DFT results

## monoclinic ZrO<sub>2</sub>, complex of a Ge substitutional on Zr and a Sr substitutional on Zr (Ge<sub>Zr</sub>–Sr<sub>Zr</sub>), charge -1, spin 1/2, about C1 symmetry, nucleus: O with 3 Zr at 2.05 to 2.18 Å, 2.72 Å from the atom with the most spin
r2SCAN on HSE06 geometries results
remark: this charge is never the stable one; in a test radical the isotropic part was over 25% off the all-electron value
isotropic hyperfine parameter a for ¹⁷O: -3.56 MHz
¹⁷O anisotropic HFCC A<sub>aniso</sub> (A∥ = A<sub>iso</sub> + 2A_aniso): -3.20 MHz

## ordered Hf<sub>0.5</sub>Zr<sub>0.5</sub>O<sub>2</sub> in Pc, complex of an Al substitutional on Zr and a Ti substitutional on Hf (Al<sub>Zr</sub>–Ti<sub>Hf</sub>), polar orthorhombic phase, Hf and Zr in alternate (001) planes, charge -2, spin 1/2, about C1 symmetry, nucleus: O with 1 Ti at 2.02 Å and 2 Zr at 2.03 to 2.15 Å, 2.02 Å from the atom with the most spin
PBEsol on HSE06 geometries results
isotropic hyperfine parameter a for ¹⁷O: 3.88 MHz
¹⁷O anisotropic HFCC A<sub>aniso</sub> (A∥ = A<sub>iso</sub> + 2A_aniso): -0.46 MHz
quadrupolar coupling constant χ of oxygen-17: 1.37 MHz
net unpaired spin inside the atomic Voronoi polyhedron: 0.005 electrons

## α-quartz GeO<sub>2</sub> in P3<sub>1</sub>21, complex of a F substitutional on O and a Ge vacancy (F<sub>O</sub>–V<sub>Ge</sub>), charge 0, spin 1/2, about C1 symmetry, nucleus: O with 2 Ge at 1.74 to 1.75 Å, 2.88 Å from the atom with the most spin
HSE results
isotropic hyperfine parameter a for ¹⁷O: -9.66 MHz
¹⁷O anisotropic HFCC A<sub>aniso</sub> (A∥ = A<sub>iso</sub> + 2A_aniso): -2.60 MHz
quadrupolar coupling constant χ of oxygen-17: -7.57 MHz
quadrupole asymmetry parameter: 0.60
net unpaired spin inside the atomic Voronoi polyhedron: 0.014 electrons
s contribution to the site's PAW-sphere spin magnetisation: 0.001 electrons

## alpha-Al<sub>2</sub>O<sub>3</sub> in R-3c, complex of a C substitutional on O and a Ga substitutional on Al (C<sub>O</sub>–Ga<sub>Al</sub>), charge +1, spin 1/2, about C1 symmetry, nucleus: O with 4 Al at 1.85 to 2.17 Å, 2.5 Å from the atom with the most spin
DD-PBE0 on HSE06 geometries results
remark: this charge is never the stable one
isotropic hyperfine parameter a for ¹⁷O: -29.0 MHz
¹⁷O anisotropic HFCC A<sub>aniso</sub> (A∥ = A<sub>iso</sub> + 2A_aniso): -9.61 MHz
quadrupolar coupling constant χ of oxygen-17: 2.08 MHz
net unpaired spin inside the atomic Voronoi polyhedron: 0.058 electrons

## cubic Y<sub>2</sub>O<sub>3</sub> in Ia-3, Cl substitutional on O (Cl<sub>O</sub>), charge 0, spin 1/2, about C1 symmetry, nucleus: O with 4 Y at 2.21 to 2.28 Å, 4.18 Å from the atom with the most spin
HSE results
isotropic hyperfine parameter a for ¹⁷O: -14.5 MHz
¹⁷O anisotropic HFCC A<sub>aniso</sub> (A∥ = A<sub>iso</sub> + 2A_aniso): -3.70 MHz
quadrupolar coupling constant χ of oxygen-17: -0.92 MHz
quadrupole asymmetry parameter: 0.85
net unpaired spin inside the atomic Voronoi polyhedron: 0.067 electrons
s contribution to the site's PAW-sphere spin magnetisation: 0.002 electrons

## monoclinic HfO2 in P21/c, Al on Hf's site next to Ta on Hf's site, charge +1, spin 1/2, about C1 symmetry, nucleus: O with 1 Al at 1.84 Å and 2 Hf at 2.04 to 2.14 Å, 2.64 Å from the atom with the most spin
DD-PBE0 on HSE06 geometries results
remark: a lower, rearranged state exists
isotropic hyperfine parameter a for ¹⁷O: -8.51 MHz
¹⁷O anisotropic HFCC A<sub>aniso</sub> (A∥ = A<sub>iso</sub> + 2A_aniso): -8.18 MHz
quadrupolar coupling constant χ of oxygen-17: -1.18 MHz
net unpaired spin inside the atomic Voronoi polyhedron: 0.046 electrons

## alpha-quartz SiO<sub>2</sub>, complex of a C substitutional on O and a S substitutional on O (C<sub>O</sub>–S<sub>O</sub>), charge +1, spin 1/2, about C1 symmetry, nucleus: O with 2 Si at 1.60 to 1.62 Å, 2.73 Å from the atom with the most spin
r2SCAN on HSE06 geometries results
remark: in a test radical the isotropic part was over 25% off the all-electron value
isotropic hyperfine parameter a for ¹⁷O: -23.8 MHz
¹⁷O anisotropic HFCC A<sub>aniso</sub> (A∥ = A<sub>iso</sub> + 2A_aniso): -3.55 MHz

## beta-Ga<sub>2</sub>O<sub>3</sub>, complex of a S substitutional on O and an O vacancy (S<sub>O</sub>–V<sub>O</sub>), charge +1, spin 1/2, on the O site with 3 Ga at a mean 1.91 Å and the O site with 3 Ga at a mean 1.91 Å, about C1 symmetry, nucleus: O with 4 Ga at 1.92 to 2.08 Å, 4.23 Å from the atom with the most spin
r2SCAN on HSE06 geometries results
remark: this charge is never the stable one; in a test radical the isotropic part was over 25% off the all-electron value
isotropic hyperfine parameter a for ¹⁷O: -30.7 MHz
¹⁷O anisotropic HFCC A<sub>aniso</sub> (A∥ = A<sub>iso</sub> + 2A_aniso): -3.41 MHz

## ZrSiO<sub>4</sub> in I4<sub>1</sub>/amd, La substitutional on Zr (La<sub>Zr</sub>), charge 0, spin 1/2, about C1 symmetry, nucleus: O with 1 Si at 1.66 Å and 2 Zr at 2.21 to 2.30 Å, 2.27 Å from the atom with the most spin
HSE results
remark: the defect's images may have set the spin's place
isotropic hyperfine parameter a for ¹⁷O: -52.8 MHz
¹⁷O anisotropic HFCC A<sub>aniso</sub> (A∥ = A<sub>iso</sub> + 2A_aniso): -56.5 MHz
net unpaired spin inside the atomic Voronoi polyhedron: 0.338 electrons
s contribution to the site's PAW-sphere spin magnetisation: 0.009 electrons
spin-up minus spin-down p occupation in the atom's PAW sphere: 0.293 electrons

## MgO in Fm-3m, B on Mg's site next to F on O's site, charge +1, spin 1/2, about Cs symmetry, nucleus: O with 1 B at 1.51 Å and 5 Mg at 2.09 to 2.46 Å, 1.51 Å from the atom with the most spin
HSE results
isotropic hyperfine parameter a for ¹⁷O: -47.7 MHz
¹⁷O anisotropic HFCC A<sub>aniso</sub> (A∥ = A<sub>iso</sub> + 2A_aniso): -5.36 MHz
quadrupolar coupling constant χ of oxygen-17: -4.34 MHz
quadrupole asymmetry parameter: 0.09
net unpaired spin inside the atomic Voronoi polyhedron: 0.036 electrons
s contribution to the site's PAW-sphere spin magnetisation: 0.005 electrons

## antiferrodistortive SrTiO<sub>3</sub>, Ir substitutional on Ti (Ir<sub>Ti</sub>), charge +1, spin 1, about C1 symmetry, nucleus: O with 1 Ir at 1.89 Å, 1 Ti at 2.11 Å and 3 Sr at 2.68 to 2.79 Å, 1.89 Å from the atom with the most spin
PBEsol on HSE06 geometries results
remark: some of the distortion may be the host's own
isotropic hyperfine parameter a for ¹⁷O: -3.42 MHz
¹⁷O anisotropic HFCC A<sub>aniso</sub> (A∥ = A<sub>iso</sub> + 2A_aniso): 10.0 MHz
quadrupolar coupling constant χ of oxygen-17: -3.57 MHz
net unpaired spin inside the atomic Voronoi polyhedron: 0.266 electrons

## A-type La<sub>2</sub>O<sub>3</sub>, complex of a Ge substitutional on La and a Si substitutional on La (Ge<sub>La</sub>–Si<sub>La</sub>), charge +1, spin 1/2, about C1 symmetry, nucleus: O with 5 La at 2.42 to 2.81 Å, 3.3 Å from the atom with the most spin, mean of 2 alike
r2SCAN on HSE06 geometries results
remark: this charge is never the stable one; in a test radical the isotropic part was over 25% off the all-electron value
isotropic hyperfine parameter a for ¹⁷O: -12.4 MHz
¹⁷O anisotropic HFCC A<sub>aniso</sub> (A∥ = A<sub>iso</sub> + 2A_aniso): -4.51 MHz